CaHgO2 (#166)
functional: G0W0 with spin-orbit coupling
calculated bandgap: 4.31 eV

CsGeCl3 (#6)
functional: HSEsol
calculated bandgap: 4.67 eV

antifluorite K2Po
functional: HSE06 hybrid DFT
calculated bandgap: 2.36 eV

NbNiBe4 (#65)
functional: r2SCAN meta-GGA
calculated bandgap: 0.00 eV

BaMg4SiP2 (#123)
functional: r2SCAN meta-GGA
calculated bandgap: 0.76 eV

TcCoSi (#62)
functional: r2SCAN meta-GGA
calculated bandgap: 0.00 eV

Rb2Eu(CO3)2 (#166)
functional: r2SCAN meta-GGA
calculated bandgap: 0.68 eV

SrCdO2 (#59)
functional: HSE06 hybrid DFT
calculated bandgap: 2.92 eV

Ra2Ba3Br10 (#38)
functional: HSE06 hybrid DFT
calculated bandgap: 4.94 eV

TaV4SnC3 (#31)
functional: DFT (PBE)
calculated bandgap: 0.00 eV

K2HgSnAs2 (#72)
functional: HSEsol
calculated bandgap: 0.00 eV

MgSiF6 (#149)
functional: DD-r²SCANH
calculated bandgap: 14.88 eV